Calculated properties

gaseous SeCl(NHtBu), name: (tert-butylamido)chloroselenium
functional: ωB97M-V//ωB97X-D3(BJ)
remark: not checked against measurements; spin-contaminated
VDE (fragmented anion, loosely held together): 4.11 eV

gaseous IrF2, name: iridium difluoride
functional: r2SCAN-D4//ωB97X-D3(BJ)
remark: not checked against measurements; includes a large, rough spin-orbit shift; this method's vertical and adiabatic electronic energies are in an impossible order, so at least one is poor
VDE of the anion: 2.57 eV

gaseous V(NHMe)4, name: tetrakis(methylamido)vanadium
functional: ωB97M-V//ωB97X-D3(BJ)
remark: not checked against measurements; far from the other functionals
VDE of the anion: 1.27 eV